First-principles data

formula; system; functional; remark; result
O vacancy in the vicinity of the a-InGaZn4O7/a-Al2O3 interface; 1.0 Å into the amorphous InGaZn4O7 from interface 1; HISS; "one site in one model; the glass itself may hold the carrier; a lower structure may be missing; the same calculation in HSE06 missed its lab check"; transition level above valence band of amorphous InGaZn4O7 (+2/0) 3.02 eV
an O vacancy near the interface of amorphous HfO2 on amorphous InGaZn4O7; 5.5 Å into the amorphous InGaZn4O7 from interface 1, at a site bonded to 1 In + 3 Zn; TASK; "one site in one model; a metastable level in HSE06; the glass itself may hold the carrier; a nearby site is lower; a lower state of another sort isn't counted; not converged with the cell's size; a lower structure may be missing; the same calculation in HSE06 missed its lab check"; transition level above valence band of amorphous InGaZn4O7 (+2/+1) 2.00 eV